Computed values

Within r²SCAN, Ba7Ru8O32 in P-4 (remark: the magnetic order is undecided) is found to have a saturation magnetization of 0.20 T, an absolute spin polarisation at the Fermi level of 100 % and a lowest energy among non-FM spin configurations, referenced to FM of -1 meV per magnetic atom.